Computed values

## Na2Ag2Br3I in P4/mmm, #123
HSE06 results
remark: doubtful: the cell and its end members may not have kept one structure
mixing enthalpy with respect to Pm-3m Na4Br3I and Pm-3m Ag4Br3I: 14.43 meV per atom